We ran r²SCAN on tetragonal Na2InGaS4 (space group I-4, tetragonal) and found that its heat of formation is -1.12 eV atom⁻¹.
We ran PBEsol on monoclinic Na6H2ClF3 (space group Cm, monoclinic) and found that its total (electronic + ionic) dielectric constant is 8.6.
We ran PBEsol on the monoclinic Cs2Li3I5(010) surface (space group C2/m, monoclinic) (9.3 Å thin film) and found that its VBM depth below vacuum is 5.74 eV.
We ran MS-B86bl on substitutional Mn on the Cr site (Mn_Cr) in tetragonal V3Cr (space group P4/mmm, tetragonal) (site fraction 1/8) (remark: doubtful: it includes the strain energy of another functional's geometry) and found that its ΔE_sub is -0.66 eV.
We ran HSE06 on substitutional Na on the Hf site (NaHf) in orthorhombic HfZr3Bi4 (space group Pmmn, orthorhombic) (site fraction 1/4) and found that its ΔE_sub is 0.84 eV.
When rhombohedral LaPt4Zn2Al (space group R-3m, rhombohedral) is calculated with rev-vdW-DF2, the DOS near E_F (about ±0.4 eV) is 0.431 states/eV per atom.
We ran r²SCAN on a neutral Cr vacancy in WCrCo2 (space group P4/mmm) (32-atom cell) and found that its DOS near E_F (about ±0.4 eV) is 0.873 states/eV per atom.
We ran r²SCAN on substitutional Sb on the Si site (SbSi) in orthorhombic Cu2SiTe3 (space group Fdd2, orthorhombic) (site fraction 1/4) and found that its lattice parameter a is 8.433 Å, its lattice constant b is 25.37 Å, its c-axis lattice parameter is 12.02 Å, its mean distance between the dopant and its 4 nearest neighbours is 2.913 Å and its relative change in mean atomic volume is 2.805 %.
When tetragonal Mg2NbIn (space group P4/mmm, tetragonal) is calculated with r²SCAN, the lattice parameter a is 4.235 Å and the c-axis lattice parameter is 4.368 Å.
When the trigonal Co3AuSn2(10-10) surface (space group P-3m1, trigonal) (11.2 Å thin film) is calculated with r2SCAN+rVV10, the work function Φ is 4.48 eV.
When tetragonal Ta2Ru3IrAl2 (space group P4mm, tetragonal) is calculated with PBEsol, the heat of formation is -0.64 eV atom⁻¹.
When the tetragonal La2PAs(110) surface (space group P4/mmm, tetragonal) (9.1 Å thin film) is calculated with r²SCAN, the CBM depth below vacuum is 3.65 eV.